{"compound": "sodium tungsten oxide Na5WO6", "space_group": "C2/m, no. 12", "method": "r2SCAN", "total m_s (with SOC) [μB per formula unit]": 1.00}
{"compound": "Ti-Pd-Sn compound Ti3Pd4Sn2", "space_group": "P-3m1, no. 164", "method": "r2SCAN", "total m_s (with SOC) [μB per formula unit]": 2.19}
{"compound": "titanium bismuth antimonide Ti4BiSb", "space_group": "I4mm, no. 107", "method": "r2SCAN", "total m_s (with SOC) [μB per formula unit]": 1.77}
{"compound": "rubidium uranium tantalum oxide Rb2UTa3O12", "space_group": "R-3m, no. 166", "method": "r2SCAN", "total m_s (with SOC) [μB per formula unit]": 0.44}
{"compound": "Zr3Ir", "space_group": "I-42m", "method": "r2SCAN", "total m_s (with SOC) [μB per formula unit]": 0.21}
{"compound": "yttrium gold telluride Y6AuTe2", "space_group": "Pnma, no. 62", "method": "r2SCAN+rVV10", "total m_s (with SOC) [μB per formula unit]": 0.65}
{"compound": "TaNb3Mn8", "space_group": "P1", "method": "r2SCAN", "total m_s (with SOC) [μB per formula unit]": 0.56}
{"compound": "iron zinc antimonide Fe3ZnSb8", "space_group": "P2/m, no. 10", "method": "r2SCAN", "total m_s (with SOC) [μB per formula unit]": 0.70}
{"compound": "cesium potassium tin fluoride Cs2KSnF8", "space_group": "P2/m, no. 10", "method": "r2SCAN", "total m_s (with SOC) [μB per formula unit]": 1.00}
{"compound": "titanium tin hydride Ti3SnH2", "space_group": "Ama2, no. 40", "method": "r2SCAN", "total m_s (with SOC) [μB per formula unit]": 1.27}
{"compound": "Ti2Fe2RhPtAl2", "space_group": "P-4m2, no. 115", "method": "r2SCAN", "total m_s (with SOC) [μB per formula unit]": 0.27}
{"compound": "La4SnCBi", "space_group": "Cmcm, no. 63", "method": "r2SCAN", "total m_s (with SOC) [μB per formula unit]": 0.41}
{"compound": "Y-Zn-Sn compound Y4ZnSn3", "space_group": "Pmm2, no. 25", "method": "r2SCAN", "total m_s (with SOC) [μB per formula unit]": 0.65}
{"compound": "Ca5Rh2Sb", "space_group": "I4/mcm", "method": "r2SCAN", "total m_s (with SOC) [μB per formula unit]": 0.55}
{"compound": "La4RhAsTe2", "space_group": "P2/m, no. 10", "method": "r2SCAN+rVV10", "total m_s (with SOC) [μB per formula unit]": 0.37}
{"compound": "Nb3SiTe6", "space_group": "Pnma, no. 62", "method": "r2SCAN+rVV10", "total m_s (with SOC) [μB per formula unit]": 0.26}
{"compound": "Na3Ca2TeO6", "space_group": "C2/m, no. 12", "method": "r2SCAN", "total m_s (with SOC) [μB per formula unit]": 0.83}
{"compound": "palladium silver telluride Pd14AgTe", "space_group": "Amm2, no. 38", "method": "r2SCAN", "total m_s (with SOC) [μB per formula unit]": 1.92}
{"compound": "Nb2WSe2S4", "space_group": "Cm, no. 8", "method": "r2SCAN+rVV10", "total m_s (with SOC) [μB per formula unit]": 0.27}
{"compound": "Ba-Pt-Au compound Ba12Pt2Au5", "space_group": "C2/m, no. 12", "method": "r2SCAN", "total m_s (with SOC) [μB per formula unit]": 0.54}
{"compound": "MoNi5Pt6", "space_group": "Immm", "method": "r2SCAN", "total m_s (with SOC) [μB per formula unit]": 1.93}
{"compound": "V3WO4(PO4)4", "space_group": "P2", "method": "r2SCAN+U+rVV10", "total m_s (with SOC) [μB per formula unit]": 1.00}
{"compound": "lanthanum gold silicide La6AuSi2", "space_group": "Immm, no. 71", "method": "r2SCAN", "total m_s (with SOC) [μB per formula unit]": 0.49}
{"compound": "Sc-Hf compound Sc5Hf", "space_group": "Amm2, no. 38", "method": "r2SCAN", "total m_s (with SOC) [μB per formula unit]": 2.64}
{"compound": "cesium actinium fluoride Cs3AcF7", "space_group": "Cm, no. 8", "method": "r2SCAN", "total m_s (with SOC) [μB per formula unit]": 1.00}
{"compound": "Y5Ga2Sn", "space_group": "I4/mcm", "method": "r2SCAN", "total m_s (with SOC) [μB per formula unit]": 0.78}
{"compound": "Sr-Ca-Ir-Pd compound Sr2Ca6IrPd", "space_group": "Fm-3m, no. 225", "method": "r2SCAN", "total m_s (with SOC) [μB per formula unit]": 1.37}
{"compound": "KP2TeO8", "space_group": "P-3, no. 147", "method": "r2SCAN", "total m_s (with SOC) [μB per formula unit]": 1.00}
{"compound": "Ba4AuIn2", "space_group": "I4/mmm", "method": "r2SCAN", "total m_s (with SOC) [μB per formula unit]": 0.60}
{"compound": "barium titanium iridium oxide Ba3TiIr2O9", "space_group": "P6_3/mmc, no. 194", "method": "r2SCAN", "total m_s (with SOC) [μB per formula unit]": 1.16}
{"compound": "cesium cadmium uranium oxide Cs2CdU3O12", "space_group": "R-3m, no. 166", "method": "r2SCAN", "total m_s (with SOC) [μB per formula unit]": 0.00}
{"compound": "SrHg4F12", "space_group": "Im-3", "method": "r2SCAN", "total m_s (with SOC) [μB per formula unit]": 0.83}